Compound, Symmetry, Case, Theory, Elastic constant C33 [GPa], Elastic constant C44 [GPa], Poisson's ratio (Hill average), Longitudinal speed of sound in a polycrystal [km/s], Transverse speed of sound in a polycrystal [km/s], Elastic Debye temperature [K]
Sr3MgO4, P4/mmm, on the lattice of Ca3MgO4, PBEsol, 444.7, 43.40, 0.333, 7.460, 3.732, 534.7
Pb₃SeTe₂, No. 164, -, PBEsol, 67.62, 46.09, 0.254, 3.191, 1.831, 191.4
YSc₂InAs₄, No. 139, -, r2SCAN, 155.9, 40.63, 0.260, 5.178, 2.949, 345.7
SrBaHf2O6, P4/mmm, on the lattice of SrPbHf2O6, PBEsol, 387.9, 88.85, 0.254, 6.416, 3.685, 508.1